Calculated properties

| Compound | Space group | System | Functional | Remark | Result |
|---|---|---|---|---|---|
| monoclinic ZrO2 | P2_1/c | V_O-Ca_Zr, charge -1, spin 1/2, on the O site with 3 Zr at a mean 2.09 Å, about C1 symmetry, nucleus: Zr with 6 O at 2.05 to 2.27 Å, 3.48 Å from the atom with the most spin | HSE06 | not checked against measurements | quadrupole coupling eQVzz/h of ⁹¹Zr -45.8 MHz; field-gradient asymmetry η 0.68 |
| HfZrO4 | Pc | Si_Hf-N_O, polar orthorhombic phase, Hf and Zr in alternate (001) planes, charge 0, spin 1/2, on the O site with 2 Hf and 1 Zr at a mean 2.11 Å, about C1 symmetry, nucleus: Zr with 6 O at 2.11 to 2.31 Å and 1 N at 2.32 Å, 2.32 Å from the atom with the most spin | DD-PBE0 on HSE06 geometries | this charge is never the stable one | quadrupole coupling eQVzz/h of ⁹¹Zr -31.6 MHz; net spin on the atom (in its Voronoi cell) -0.007 electrons |